Simulation summary

Task: estimate the revM06 result for CaHN in Pnma (constrained to the SrHN lattice).
Answer: calculated Eg 4.59 eV

Q: What does HISS give for CsRbAu2Te2Se4 in C2 (+1% uniaxial strain along [100])?
A: The calculated minimum direct band gap is 2.291 eV.